Computed values

Fe on Ga's site in wurtzite GaN (P63mc) (charge 0, spin 5/2, about C3v symmetry, nucleus: Ga with 4 N at 1.94 to 1.95 Å, 3.19 Å from the atom with the most spin, mean of 6 alike) was studied in HSE06 hybrid DFT (remark: the isotropic part lacks core polarization), where its ⁶⁹Ga A-tensor eigenvalue of least magnitude equals 4.92 MHz, its ⁶⁹Ga principal hyperfine coupling constant (second largest in magnitude) equals 5.72 MHz and its ⁶⁹Ga principal hyperfine coupling constant (largest in magnitude) equals 8.14 MHz.
The (Al_Ga–V_Ga) defect complex in β-Ga2O3 (C2/m, #12) (charge -1, spin 1, on the Ga site with 4 O at a mean 1.84 Å and the Ga site with 4 O at a mean 1.84 Å, about C2h symmetry, nucleus: Ga with 6 O at 1.92 to 2.11 Å, 3.46 Å from the atom with the most spin, mean of 2 alike) was studied in HSE06 hybrid DFT (remark: the isotropic part lacks core polarization), where its ⁶⁹Ga A-tensor eigenvalue of least magnitude equals -0.66 MHz, its ⁶⁹Ga principal hyperfine coupling constant (second largest in magnitude) equals -1.16 MHz and its ⁶⁹Ga principal hyperfine coupling constant (largest in magnitude) equals -1.41 MHz.